{"formula": "freestanding (101)-oriented ZrO2 thin film 8 cation layers thick, cut from the ferroelectric orthorhombic Pca2_1 phase", "case": "c as the polar axis, biaxial strain of -1.5%, OH⁻/H⁺ adsorbed on the positive/negative polar surfaces, 1 each per 36 Å²", "xc": "one-shot HSE06 on r2SCAN+rVV10 orbitals and geometries", "remark": "not checked against measurements; sensitive to the arrangement of H; the k-mesh can miss a band edge", "E_vac − E_CBM(bulk) at the positive polar face [eV]": 1.41, "electron affinity χ of the negatively poled surface, referenced to the bulk conduction band minimum [eV]": 1.44}
{"formula": "isolated slab with 6 metal-atom layers built from bulk non-polar Pbcn HfO2 in the (010) orientation", "case": "indices based on a 4.9 × 5.7 × 5.2 Å unit cell, bare surfaces", "xc": "HSE06 on r2SCAN+rVV10 geometries", "remark": "not checked against measurements; the k-mesh can miss a band edge", "EA (bulk band edge, mean of both faces) [eV]": 2.06}